Computed values

HSE06@PBE run on tetragonal In2AlSb3 (100) surface in I-4m2, 4.6 Å thick layer finished: CBM depth below vacuum = 3.54 eV
DFT (PBE) run on hexagonal ZnSe (10-10) surface, 14.0 Å thick layer finished: CBM depth below vacuum = 4.14 eV; vs experiment: ZnSe (F-43m): electron affinity 3.9 eV
DFT (PBEsol) run on cubic AlN (110) surface in F-43m, 15.5 Å thick layer finished: CBM depth below vacuum = 2.96 eV; vs experiment: AlN (phase not stated): electron affinity 1.9 eV (clean surface, approximate)
HSE06 hybrid DFT run on MgCd2O3 in P3m1, (11-20) surface, 5.2 Å film finished: CBM depth below vacuum = 3.89 eV
PBEsol+D3 run on orthorhombic tridymite (SiO2) in C222_1, (110) face, 4.4 Å thick layer finished: CBM depth below vacuum = 2.31 eV; vs experiment: SiO2 (phase not stated): electron affinity 0.9 eV
r2SCAN+D3(BJ) run on orthorhombic AlOCl in Pmmn, isolated sheet, 1-layer finished: CBM depth below vacuum = 1.26 eV
PBE0@PBE run on GeTe, (11-20) film, about 13 Å thick finished: CBM depth below vacuum = 3.70 eV
revPBE+D3(BJ) run on monoclinic CdP4 (010) surface in P2_1/c, 7.7 Å thick layer (remark: doubtful: the cells may differ in a second way, such as a distortion that only some of them made, so their differences needn't come from the stated change) finished: CBM depth below vacuum = 4.35 eV
PBE+D4 run on 2H-SiC in P63mc, (10-10) surface, 16.0 Å film, hydrogen-capped finished: CBM depth below vacuum = 2.43 eV
WC run on TlBiTe2 in R-3m, (10-10) surface, 7.9 Å film finished: CBM depth below vacuum = 4.42 eV
r2SCAN meta-GGA run on LiCu2F5 in Cmcm, (001) surface, 4.9 Å film finished: CBM depth below vacuum = 6.55 eV
HSEsol run on tetragonal NaZnP (100) surface in P4/nmm, 8.0 Å thick layer finished: CBM depth below vacuum = 2.68 eV